Computed values

non-crystalline In-Zn oxide of metal composition In:Zn = 1:2, Zn atom (bonded to 5 O; 2.47 Å from the defect) at interstitial H (charge +1; as a hydroxyl; nearest metals Zn at 2.4 Å, Zn at 2.4 Å, Zn at 2.5 Å, Zn at 2.6 Å and In at 2.8 Å) / r2SCAN (remark: such values missed their lab check; a learned potential made the glass) / ⁶⁷Zn C_Q: -8.6 MHz / quadrupolar asymmetry: 0.56
non-crystalline Ga-Zn oxide of metal composition Ga:Zn = 1:1, Zn atom (bonded to 4 O; 3.55 Å from the defect) at an O vacancy (charge +2; the missing O was bonded to 4 Zn; nearest metals Zn at 1.8 Å, Zn at 2.1 Å, Zn at 2.4 Å, Zn at 2.5 Å and Ga at 3.0 Å) / HSE06 on r²SCAN geometries (remark: such values missed their lab check; a learned potential made the glass) / ⁶⁷Zn C_Q: 22.0 MHz
In-Ga-Zn oxide (amorphous, 1:1:2 metal atomic ratio), Zn atom (bonded to 4 O; 3.62 Å from the defect) at interstitial H (charge +1; as a hydroxyl; nearest metals Zn at 2.3 Å, Zn at 2.4 Å, Ga at 2.8 Å, Zn at 3.1 Å and Ga at 3.2 Å) / LAK on r²SCAN geometries (remark: such values missed their lab check; a learned potential made the glass) / ⁶⁷Zn C_Q: -15.8 MHz
In-Ga-Zn oxide (amorphous, 1:3:6 metal atomic ratio), Zn atom (bonded to 3 O; 3.98 Å from the defect) at an O vacancy holding two H (charge 0; as two H on metals; the missing O was bonded to 1 Ga and 3 Zn; nearest metals Ga at 1.6 Å, Zn at 2.1 Å, Zn at 2.2 Å, Zn at 2.7 Å and Zn at 3.4 Å) / LAK on r²SCAN geometries (remark: such values missed their lab check; a learned potential made the glass) / ⁶⁷Zn C_Q: 61.0 MHz
amorphous Ga-Zn oxide (Ga:Zn = 1:5), Zn atom (bonded to 4 O; 3.91 Å from the defect) at an O vacancy holding two H (charge +2; as one H on metal and a hydroxyl; the missing O was bonded to 4 Zn; nearest metals Zn at 1.9 Å, Zn at 1.9 Å, Zn at 2.3 Å, Zn at 2.9 Å and Zn at 3.1 Å) / LAK on r²SCAN geometries (remark: such values missed their lab check; a learned potential made the glass) / ⁶⁷Zn C_Q: -27.8 MHz
non-crystalline In-Zn oxide of metal composition In:Zn = 1:5, Zn atom (bonded to 4 O; 3.36 Å from the defect) at interstitial H (charge -1; as H on metal; nearest metals Zn at 1.7 Å, Zn at 1.7 Å, Zn at 1.9 Å, Zn at 3.1 Å and Zn at 3.2 Å) / LAK on r²SCAN geometries (remark: such values missed their lab check; a learned potential made the glass; usually not the lowest form at this charge) / ⁶⁷Zn C_Q: 33.1 MHz
non-crystalline In-Zn oxide of metal composition In:Zn = 1:3, Zn atom (bonded to 4 O; 1.99 Å from the defect) at an O vacancy (charge +2; the missing O was bonded to 4 Zn; nearest metals Zn at 1.8 Å, Zn at 1.9 Å, Zn at 2.0 Å, Zn at 2.1 Å and Zn at 3.0 Å) / LAK on r²SCAN geometries (remark: such values missed their lab check; a learned potential made the glass) / ⁶⁷Zn C_Q: -14.3 MHz
non-crystalline Ga-Zn oxide of metal composition Ga:Zn = 1:2, Zn atom (bonded to 5 O; 3.99 Å from the defect) at an O vacancy (charge 0; the missing O was bonded to 1 Ga and 3 Zn; nearest metals Zn at 1.4 Å, Ga at 1.7 Å, Zn at 1.9 Å, Zn at 2.4 Å and Zn at 3.4 Å) / r2SCAN (remark: such values missed their lab check; a learned potential made the glass) / ⁶⁷Zn C_Q: -14.9 MHz / quadrupolar asymmetry: 0.82
amorphous In-Ga-Zn oxide (In:Ga:Zn = 2:1:3), Zn atom (bonded to 4 O; 2.95 Å from the defect) at an O vacancy holding two H (charge +2; as one H on metal and a hydroxyl; the missing O was bonded to 3 In and 1 Zn; nearest metals In at 2.1 Å, In at 2.1 Å, Zn at 2.5 Å, In at 2.6 Å and Zn at 3.2 Å) / r2SCAN (remark: such values missed their lab check; a learned potential made the glass) / ⁶⁷Zn C_Q: 39.0 MHz / quadrupolar asymmetry: 0.54
In-Ga-Zn oxide (amorphous, 5:1:3 metal atomic ratio), Zn atom (bonded to 4 O at 1.91 to 2.15 Å), quenched, defect-free, sample ID 5 / HSE06 on r²SCAN geometries (remark: such values missed their lab check; a learned potential made the glass) / ⁶⁷Zn C_Q: -34.5 MHz
non-crystalline Ga-Zn oxide of metal composition Ga:Zn = 2:1, Zn atom (bonded to 4 O; 3.99 Å from the defect) at interstitial H (charge -1; as H on metal; nearest metals Zn at 1.7 Å, Ga at 1.7 Å, Ga at 3.2 Å, Ga at 3.3 Å and Ga at 3.4 Å) / r2SCAN (remark: such values missed their lab check; a learned potential made the glass; usually not the lowest form at this charge; includes a lasting rearrangement of the glass) / ⁶⁷Zn C_Q: 20.9 MHz / quadrupolar asymmetry: 0.73
non-crystalline In-Zn oxide of metal composition In:Zn = 5:1, Zn atom (bonded to 4 O; 3.07 Å from the defect) at interstitial H (charge -1; as H on metal; nearest metals Zn at 1.7 Å, In at 2.2 Å, In at 2.4 Å, Zn at 3.1 Å and In at 3.1 Å) / r2SCAN (remark: such values missed their lab check; a learned potential made the glass; usually not the lowest form at this charge; includes a lasting rearrangement of the glass) / ⁶⁷Zn C_Q: 27.7 MHz / quadrupolar asymmetry: 0.51
a-InGaZnO4 at a low density of 5.53 g/cm³, Zn atom (bonded to 4 O; 3.99 Å from the defect) at two interstitial H from a split H2 (charge 0; as one H on metal and a hydroxyl; the metals nearest to either H are Zn at 1.6 Å, Ga at 2.4 Å, Zn at 2.5 Å, Ga at 2.6 Å and Zn at 2.7 Å) / LAK on r²SCAN geometries (remark: such values missed their lab check; a learned potential made the glass) / ⁶⁷Zn C_Q: -21.3 MHz
In-Ga-Zn oxide (amorphous, 1:4:1 metal atomic ratio), Zn atom (bonded to 4 O at 1.90 to 2.16 Å), quenched, defect-free, sample ID 8 / r2SCAN (remark: such values missed their lab check; a learned potential made the glass) / ⁶⁷Zn C_Q: -27.2 MHz / quadrupolar asymmetry: 0.77
non-crystalline In-Zn oxide of metal composition In:Zn = 1:1, Zn atom (bonded to 4 O; 2.13 Å from the defect) at an O vacancy (charge +2; the missing O was bonded to 1 In and 2 Zn; nearest metals Zn at 2.1 Å, Zn at 2.1 Å, In at 2.5 Å, In at 3.4 Å and Zn at 3.5 Å) / r2SCAN (remark: such values missed their lab check; a learned potential made the glass) / ⁶⁷Zn C_Q: -17.7 MHz / quadrupolar asymmetry: 0.41
In-Ga-Zn oxide (amorphous, 1:2:1 metal atomic ratio), Zn atom (bonded to 4 O; 3.52 Å from the defect) at an O vacancy (charge 0; the missing O was bonded to 2 Ga and 2 Zn; nearest metals Ga at 1.3 Å, Zn at 1.8 Å, Zn at 2.0 Å, Ga at 2.4 Å and Ga at 3.2 Å) / HSE06 on r²SCAN geometries (remark: such values missed their lab check; a learned potential made the glass; includes a lasting rearrangement of the glass) / ⁶⁷Zn C_Q: 12.4 MHz
amorphous Ga-Zn oxide (Ga:Zn = 5:1), Zn atom (bonded to 4 O and 1 H; to 4 O without the defect; 1.74 Å from the defect) at interstitial H (charge -1; as H on metal; nearest metals Ga at 1.7 Å, Zn at 1.7 Å, Ga at 3.0 Å, Ga at 3.1 Å and Ga at 3.2 Å) / r2SCAN (remark: such values missed their lab check; a learned potential made the glass; usually not the lowest form at this charge; includes a lasting rearrangement of the glass) / ⁶⁷Zn C_Q: -16.8 MHz / quadrupolar asymmetry: 0.52
In-Ga-Zn oxide (amorphous, 1:3:2 metal atomic ratio), Zn atom (bonded to 5 O; 3.90 Å from the defect) at an O vacancy with one H 3.6 Å away (charge -1; as H on metal; the missing O was bonded to 1 Ga and 3 Zn; the metals nearest to the vacant site are Zn at 1.2 Å, Ga at 1.6 Å, Zn at 2.4 Å, Ga at 3.0 Å and Ga at 3.5 Å) / r2SCAN (remark: such values missed their lab check; a learned potential made the glass; metals trap two of the electrons, and in HSE06 such forms are almost never as stable as charge +1) / ⁶⁷Zn C_Q: 28.2 MHz / quadrupolar asymmetry: 0.56
In-Ga-Zn oxide (amorphous, 2:3:1 metal atomic ratio), Zn atom (bonded to 4 O at 1.94 to 2.12 Å), quenched, defect-free, sample ID 3 / r2SCAN (remark: such values missed their lab check; a learned potential made the glass) / ⁶⁷Zn C_Q: 21.8 MHz / quadrupolar asymmetry: 0.60